Computed values

| crystal | symmetry | system | functional | remark | formation energy relative to the unstrained crystal at -1.5% hydrostatic volume strain, charge -1, Fermi energy at the valence band edge [meV] | formation energy relative to the unstrained crystal at +1.5% hydrostatic volume strain, charge -1, Fermi energy at the valence band edge [meV] | ΔE$_{form}$ (-2% biaxial strain, (001) plane, q = -1, E$_{F}$ at VBM) [meV] | ΔE$_{form}$ (+2% biaxial strain, (001) plane, q = -1, E$_{F}$ at VBM) [meV] | formation enthalpy change of the defect in charge state -1 with uniaxial loading along [100] to -1% strain, preferred orientation, Fermi energy at the valence-band edge [meV] | formation enthalpy change of the defect in charge state -1 with uniaxial loading along [100] to +1% strain, preferred orientation, Fermi energy at the valence-band edge [meV] |
|---|---|---|---|---|---|---|---|---|---|---|
| 4H-SiC | P63mc | Si on C's site next to interstitial F, in its lowest form at each charge | HSE06 | not checked against measurements | 521 | -509 | 1130 | -1264 | 154 | -277 |